Calculated properties

## tetragonal Sr7CrSn8F48 (#139)
r²SCAN0 results
energy of formation: -3.33 eV per atom

## orthorhombic yttrium scandate (#73)
the study of doping limits (r²SCAN, against HSE06's band edges) results
n-type doping limit below the conduction-band bottom: -0.03 eV

## monoclinic Y12Bi3NbO28(30-1) (#12)
DFT (r2SCAN) results
ionization potential: 6.16 eV

## monoclinic Rb2NaZn2H5C4O14 (#14)
DFT (r2SCAN) results
net moment: 0.00 μB per atom

## Sr3TiO5 (I4/mcm)
r²SCAN+rVV10 results
shear modulus: 51 GPa
Young's modulus: 128 GPa

## orthorhombic BiScS3 (#62), against: Si
G0W0 from r²SCAN results
calculated band gap by G0W0: 2.37 eV

## CrTiSbO6 (P42nm)
r²SCAN+U results
free energy of adsorbed OH: 0.97 eV
free energy of the step from OH to O: 1.33 eV
distance from 1.6 eV of the free energy of the step from OH to O: 0.27 eV

## Ti2FeRu4RhB2 (P2/m)
DFT (r2SCAN) results
bulk modulus: 259 GPa

## Zr4InN2 (Cmcm)
DFT (r2SCAN) results
bulk modulus: 163 GPa

## Rb2Zr3Te6 (C2/m)
r²SCAN+rVV10 results
elongation of the equilibrium shape: 1
flatness of the equilibrium shape: 1.05
share of the equilibrium shape on its main form of face: 52 %
mean surface energy of the equilibrium shape: 0.33 J/m²
formation energy of a 5 nm particle: -1.067 eV per atom
sphericity of the equilibrium shape: 0.86

## rhombohedral Li8In3(0001) (#166)
DFT (r2SCAN) results
adsorption energy of whole H2 in r2SCAN: -0.05 eV

## Ti2Fe3Si (P63/mmc)
DFT (r2SCAN) results
largest atomic moment: 2.14 μB
magnetisation: 0.61 T
size of the spin polarisation at Fermi level: 34 %

## CuAlSnS4 (Imma)
r²SCAN+rVV10 results
density: 4.27 g/cm³
energy above competing phases: -16 meV/atom
cohesive energy: 4.17 eV/atom
experiment: CuAlSnS4 (α, cubic): density = 4.171 g/cm³ (calculated from X-ray cell)

## PdSbTe (P213), (100) surface
RPBE results
surface energy: 0.25 J/m²

## ilmenite-type ZnGeO3 (R-3)
an optimally tuned hybrid (PBE-based, with a spin-orbit correction) results
calculated excess of the least direct gap over the band gap, by the optimally tuned hybrid: 0.18 eV

## monoclinic Bi2Te2O7 (#12)
DFT (r2SCAN) results
density: 7.04 g/cm³
energy above competing phases: 52 meV/atom
cohesive energy: 3.81 eV/atom